| Formula | Space group | System | measured | Functional | Result |
|---|---|---|---|---|---|
| monoclinic W₅V₅Si₆ | Cm | - | - | r²SCAN | plasma energy in r2SCAN 2.31 eV; resistivity at 300 K of a square wire 8 nm wide in r2SCAN 142.5 μΩ cm; phonon-limited resistivity at 77 K by Ziman's formula in r2SCAN 17.07 μΩ cm; Drude lifetime of the electrons at 300 K in r2SCAN 6.7 fs; rise of the phonon-limited resistivity with temperature at 300 K 0.381 % per K; ratio of the highest to the lowest resistivity by direction in r2SCAN 1.24 |
| orthorhombic CH₂BN | Pmm2 | - | - | DD-RSH-CAM | calculated band gap 7.66 eV |
| FeSbO4 | Cmmm | - | - | r2SCAN+U, quasi-harmonic to first order | mean linear thermal expansion at 300 K by r2SCAN+U 4.9 10⁻⁶/K; mean linear thermal expansion from 300 to 1000 K by r2SCAN+U 6.4 10⁻⁶/K; mean Grüneisen parameter at 300 K by r2SCAN+U 1.03; thermal pressure coefficient at 300 K by r2SCAN+U 2.80 MPa/K; thermal expansion along a at 300 K by r2SCAN+U 7.6 10⁻⁶/K; thermal expansion along b at 300 K by r2SCAN+U 2.9 10⁻⁶/K |
| orthorhombic ZnCu₂Mg₆ | Immm | - | - | Meep, on r2SCAN | wire-grid extinction ratio at 193 nm -1.5 dB; wire-grid transmittance at 193 nm 21 % |
| trigonal Bi₂La₃Sr₃Se₄ | P3̄m1 | - | - | rev-vdW-DF2 | calculated band gap 0.00 eV |
| orthorhombic ZnCu₂I₄ | Cmcm | - | - | r2SCAN+rVV10 | volume 30.9 Å³/atom |
| rhombohedral Re₃H | R3̄c | gap: HSE06 | - | Meep, on r2SCAN | mask's difference in best focus between two pitches 10.5 nm; contrast of the mask's dense lines 90.6 % |
| orthorhombic Ta₂CaNaO₆ | Pmn2₁ | - | - | r²SCAN | energy of formation -3.02 eV/atom |
| WAlAs | Fdd2 | - | - | HSEsol | energy of formation -0.07 eV/atom |
| tetragonal ScTaO₄ (scandium tantalate) | P4̄2₁m | - | - | r2SCAN, of the electrons alone, at long wavelengths | birefringence 0.089; refractive index 2.195 |
| defect chalcopyrite CdGa2Te4 | I-4 | - | density = 5.77 g/cm³ (defect chalcopyrite) | r2SCAN+rVV10 | density 5.66 g/cm³; energy above competing phases -16 meV/atom; cohesive energy 2.93 eV/atom |
| Bi2ThO4F2 | Cmcm | - | - | HSE06 | volume 15.1 Å³/atom |